DFT results

crystal; symmetry; theory; result
CrGeOS; Amm2; r2SCAN+rVV10; resistivity–mean free path product along the worst axis 55.8 ×10⁻¹⁶ Ω m²
SnIr3Te5; P2/m; r2SCAN; resistivity–mean free path product along the worst axis 53.9 ×10⁻¹⁶ Ω m²
CaAu4Ge2; C2/m; r2SCAN; resistivity–mean free path product along the worst axis 42.1 ×10⁻¹⁶ Ω m²
SrAg6In4; P-6; r2SCAN; resistivity–mean free path product along the worst axis 15.2 ×10⁻¹⁶ Ω m²
Ti5NbN6; C2/m; r2SCAN; resistivity–mean free path product along the worst axis 7.31 ×10⁻¹⁶ Ω m²
Sc5MgIr6; Immm; r2SCAN; resistivity–mean free path product along the worst axis 18.2 ×10⁻¹⁶ Ω m²
Ti6NbZn; P4/mmm; r2SCAN; "resistivity–mean free path product along the worst axis 12.3 ×10⁻¹⁶ Ω m²; transport spin polarisation 32 %"
BaCa2MgPd; P4/mmm; r2SCAN; "resistivity–mean free path product along the worst axis 29.7 ×10⁻¹⁶ Ω m²; transport spin polarisation 6 %"
Sr2Rh4ZnAs3; P-4m2; r2SCAN; resistivity–mean free path product along the worst axis 19.6 ×10⁻¹⁶ Ω m²
MgRh3B; P6_3/mmc; r2SCAN; resistivity–mean free path product along the worst axis 11.3 ×10⁻¹⁶ Ω m²
ScHfRh; P4/nmm; r2SCAN; "resistivity–mean free path product along the worst axis 27.6 ×10⁻¹⁶ Ω m²; transport spin polarisation 43 %"
hollandite-type RbCr4O8; -; r2SCAN+U; "resistivity–mean free path product along the worst axis 137 ×10⁻¹⁶ Ω m²; transport spin polarisation 100 %"
Y2NiSn3; Cm; r2SCAN; resistivity–mean free path product along the worst axis 27.5 ×10⁻¹⁶ Ω m²
La2In5Ge; Pbam; r2SCAN; resistivity–mean free path product along the worst axis 18.7 ×10⁻¹⁶ Ω m²
Fr4Pa3O10; I4/mmm; r2SCAN; resistivity–mean free path product along the worst axis 99.3 ×10⁻¹⁶ Ω m²
La2NiGe; Pnma; r2SCAN; resistivity–mean free path product along the worst axis 52.3 ×10⁻¹⁶ Ω m²